According to HISS, an O vacancy with added F near the interface of amorphous Al2O3 on amorphous InGaZnO4 (1.6 Å into the amorphous InGaZnO4 from interface 2) (remark: one site in one model; includes a wider rearrangement of the stack; a lower structure may be missing; not checked against measurements) has a detachment energy of fluorine as a free atom when the Fermi level lies at the valence band edge of amorphous InGaZnO$_{4}$ of 1.90 eV and a binding energy with respect to atomic F (positive = exothermic binding) at E$_{F}$ = E$_{V}$ + E$_{g}$/2 of amorphous InGaZnO$_{4}$ of 3.68 eV.